Calculated properties

Cu₃Zn intermetallic in I4/mmm by r²SCAN+SOC -> calculated E_g 0.00 eV
VZrS₃Te in P3m1 by HSE06+D3(BJ) -> calculated E_g 0.00 eV
Cd2In3AlO8 in R-3m by evGW0@PBEsol -> calculated E_g 2.55 eV
Hf₂WS₃Te₃ in P3m1 by rVV10 -> calculated E_g 0.00 eV
MgTe in R3m by hybrid DFT (HSE06) -> calculated E_g 3.28 eV [experimental value: MgTe (zincblende, F-43m): band gap 3.4 eV (direct, low temperature)]
InGa2P3 in I-4m2, +3% biaxial strain in the (001) plane by HSEsol -> calculated E_g 1.61 eV
Sc2RuCd2 in I4/mmm, on the lattice of Sc2RuZn2 by r²SCAN+SOC -> calculated E_g 0.00 eV
Ca2Cu2PAs in P-6m2 by DFT-LDA -> calculated E_g 0.00 eV